First-principles data

monoclinic S1 Te1 Zn2 (space group C2, #5)
functional: PBEsol
volume: 23 Å³/atom

rhombohedral Hg5 Se2 Te3 (space group R3m, #160), -0.75% uniaxial strain along [1-100]
functional: Stillinger-Weber (force field)
lowest optical phonon at the zone centre (negative if imaginary): 22.51 cm⁻¹

orthorhombic As1 Eu2 P3 Pd4 (space group Amm2, #38)
functional: r2SCAN
lowest optical phonon at the zone centre (negative if imaginary): 70.77 cm⁻¹

tetragonal Cs2 Li1 Na1 Te2 (space group P-4m2, #115)
functional: PBEsol
volume: 37 Å³/atom

trigonal Al1 Ga1 S1 Se1 (space group P3m1, #156), -2% biaxial strain in the (0001) plane
functional: PBEsol+D3(BJ)
energy relative to the unstrained cell: 7.361 meV/atom
mean in-plane stress, positive in tension: -2.699 GPa

In4Se3S (space group R3m), +1% uniaxial strain along [11-20], other dimensions held
functional: MACE-MPA-0+D3(BJ) (machine-learned potential)
remark: without LO-TO splitting
highest zone-center phonon frequency: 262 cm-1

Au2ZnSb (space group R3m)
functional: PBEsol
elastic constant C13: 93.16 GPa
elastic constant C33: 144.7 GPa
elastic constant C44: 52.37 GPa
Drude plasma energy (mean over directions): 6.621 eV
Drude plasma energy (in the basal plane): 7.141 eV
Drude plasma energy (along c): 5.432 eV

trigonal As2 K3 Na2 Rb1 (space group P3m1, #156), -2% uniaxial strain along [11-20]
functional: PBEsol
lowest optical phonon at the zone centre (negative if imaginary): 49.55 cm⁻¹

NdInO (space group P4/nmm)
functional: HSE06
calculated band gap: 0.0 eV

rhombohedral Ag1 Cu1 F6 (space group R-3, #148), +2.4% biaxial strain in the (11-20) plane
functional: AM05
remark: doubtful: a missing or small moment may come from starting with too little spin, or none
largest spin moment on one atom: 0.000 μB

tetragonal Fe2 Na2 O1 S2 (space group I4/mmm, #139)
functional: PBEsol
elastic constant C13: 16.75 GPa
elastic constant C33: 86.08 GPa
elastic constant C44: 18.74 GPa
largest spin moment on one atom: 2.803 μB
Poisson's ratio (Hill average): 0.222
longitudinal speed of sound in a polycrystal: 4.861 km/s

triclinic As1 F1 S3 Se2 (space group P1, #1)
functional: evGW0@r2SCAN
calculated smallest direct gap: 2.321 eV